Simulation summary

Crystal & Space group & Method & Result \\
\hline
Mg3AlSc2Cd2 & Immm & r²SCAN & average distance from Al to its 14 nearest neighbors 3.232 Å \\
Ti9Al4Ga2 & Cm & PBEsol & average distance from Al to its 14 nearest neighbors 2.932 Å; average distance from Ga to its 14 nearest neighbors 2.930 Å \\
Ta10AlZn & C2/m & r²SCAN & average distance from Al to its 14 nearest neighbors 3.012 Å; average distance from Zn to its 14 nearest neighbors 3.015 Å \\